## Sc2Zr3N4(4 0 -1) surface in C2/m, no. 12
r²SCAN results
work function: 2.65 eV

## AgCoF6 in P-1, no. 2
r²SCAN results
largest atomic moment: 0.82 μB
magnetisation: 0.24 T

## Mg3SeS2 in Cc, no. 9
Boltzmann equation in r2SCAN results
ratio of the best direction's lattice thermal conductivity to the worst's at 300 K by the Boltzmann equation in r2SCAN: 1.22
lattice thermal conductivity in its worst direction at 300 K by the Boltzmann equation in r2SCAN: 12.07 W/(m K)
mean width of the phonons, as a share of their frequency, at 300 K by the Boltzmann equation in r2SCAN: 0.70 %
mean lattice thermal conductivity in r2SCAN at 300 K: 13.4 W/(m K)

## Mg2SnGeN4 in Pc, no. 7, temperature: 900, bands: hse06, carriers: electrons, doping: 19
AMSET without the carriers' screening of phonons (r2SCAN's bands fitted to HSE06's, with spin-orbit coupling) results
mobility of electrons at 900 K by AMSET: 49 cm²/(V s)
mobility of electrons at 900 K by AMSET along the second-best axis: 50 cm²/(V s)
share of polar phonons in the pure crystal's scattering of electrons at 900 K: 93 %
rate at which polar phonons scatter electrons in the pure crystal at 900 K: 123.8 per ps
mobility with 10¹⁹ electrons per cm³ at 900 K by AMSET: 38 cm²/(V s)
conductivity with 10¹⁹ electrons per cm³ at 900 K by AMSET: 60 S/cm

## SrCu3As2 in C2/m
r²SCAN results
plasma energy in r2SCAN: 3.23 eV
resistivity at 300 K of a square wire 8 nm wide in r2SCAN: 36.9 μΩ cm
phonon-limited resistivity at 77 K by Ziman's formula in r2SCAN: 9.14 μΩ cm
Drude lifetime of the electrons at 300 K: 10.3 fs
rise of the phonon-limited resistivity with temperature at 300 K in r2SCAN: 0.347 % per K
ratio of the highest to the lowest resistivity by direction in r2SCAN: 4.00

## Mg2WO5 in Cmcm, no. 63
Boltzmann equation in r2SCAN results
share of the lattice thermal conductivity that is tunnelling between modes at 300 K by the Boltzmann equation in r2SCAN: 19.35 %
ratio of the best direction's lattice thermal conductivity to the worst's at 300 K by the Boltzmann equation in r2SCAN: 2.25
lattice thermal conductivity in its worst direction at 300 K by the Boltzmann equation in r2SCAN: 2.31 W/(m K)
mean width of the phonons, as a share of their frequency, at 300 K by the Boltzmann equation in r2SCAN: 4.49 %
mean lattice thermal conductivity in r2SCAN at 300 K: 3.39 W/(m K)

## tolovkite (IrSbS) in P213, (201) surface
r²SCAN results
surface energy: 1.52 J/m2

## BiTaO4 in Pnna
AMSET without the carriers' screening of phonons (r2SCAN's bands fitted to HSE06's, with spin-orbit coupling) results
mobility of holes at 600 K by AMSET: 1 cm²/(V s)
peak power factor with holes at 600 K by AMSET: 3.3 μW/(cm K²)
Seebeck coefficient with 10¹⁹ holes per cm³ at 600 K by AMSET: 542 μV/K
peak figure of merit with holes at 600 K for an assumed lattice: 0.18
mobility of holes at 600 K by AMSET along the second-best axis: 1 cm²/(V s)
rate at which polar phonons scatter holes in the pure crystal at 600 K: 593.0 per ps

## AgSn4Se5(1 0 0) surface in I4/m, no. 87
r2SCAN+rVV10 results
work function: 4.56 eV

## Ca2Ga3Ge in P3m1, no. 156
r²SCAN results
bulk modulus: 54 GPa

## LaTiSbO6 in P312
HSE06 results
theoretical least direct gap: 4.83 eV

## Cu2BeGeTe4 in I-4, no. 82
r2SCAN+rVV10 results
largest acousto-optic figure of merit for longitudinal sound: 154.09 10⁻¹⁵ s³/kg
largest Brillouin figure n⁷p²/ρv: 3613 10⁻⁹ m² s/kg
change of the mean refractive index with pressure: -38.21 10⁻³ per GPa
largest stress-optic coefficient: 36.2 per TPa

## CaIn2O4 in Pnma
DD-r2SCANH with spin-orbit coupling results
theoretical band gap: 4.57 eV
observed: band gap 3.2 eV (powder, approximate, RuO2-loaded photocatalyst)

## CaAu4Ge2 in C2/m
r²SCAN results
spin polarisation of the current, negative for the minority spin: 0.00 %
lowest plasma frequency of any direction: 3.06 eV
highest plasma frequency of any direction: 4.98 eV
resistivity times mean free path: 26.1 10⁻¹⁶ Ω m²
resistivity times mean free path, along the best axis: 19.5 10⁻¹⁶ Ω m²
resistivity times mean free path, along the worst axis: 42.1 10⁻¹⁶ Ω m²

## PbSnTe2 in R-3m
r2SCAN+rVV10 results
lattice thermal conductivity in its best direction at 300 K by the Boltzmann equation in r2SCAN: 1.13 W/(m K)

## TiMo7(1 1 2) surface in P4/mmm, no. 123
r²SCAN results
surface energy: 2.97 J/m2